Calculated properties

DFT-PBEsol predicts that In2GaScN4 [P3m1] has a cell volume per atom of 14.1 Å³/atom.
PET-MAD-S 1.6 (machine-learned potential) predicts that C54-TiSi2 (biaxial ε_∥ = -2.4%, (010) plane) has an E(ε) − E(0) of 22.09 meV/atom and a mean in-plane stress σ_∥ (positive = tensile) of -11.43 GPa.
optB88-vdW predicts that a two-dimensional structure of ZrSSe (isotropic in-plane strain of -1.5%) has a harmonic average of the effective mass of holes over crystal directions of 0.200 mₑ, an E(ε) − E(0) of 5.190 meV/atom and an average in-plane stress (tensile positive) of -1.431 N/m.
PBE+D3(BJ) gives W2Mo2SSe7 [Cm] (biaxial ε_∥ = +1.5%, (100) plane) a unit-cell parameter a of 25.90 Å, a lattice parameter b of 3.310 Å, a length of lattice vector c of 5.732 Å, a density of 7.930 g/cm3, a mean NN distance of 2.507 Å and a smallest first-neighbour distance of tungsten of 2.419 Å.